First-principles data

* wurtzite zinc monoxide (space group #186), zinc-site cobalt, q = +1, S = 4/2, without phonon–carrier scattering, n_def = 1×10²⁰ cm⁻³: HSE06 (partly with r2SCAN force constants) + T-matrix and Boltzmann transport (remark: the same calculation in r2SCAN missed its lab check on dopants that give free carriers; the defect's scattering is probably a little low; leaves out scattering by the defect's spin or reorientation; the change in the bonds probably reaches beyond the atoms calculated) in-plane (⊥ c) lattice thermal conductivity at 300 K 48.6 W m⁻¹ K⁻¹, phonon thermal conductivity parallel to the c-axis at T = 300 K 50.2 W m⁻¹ K⁻¹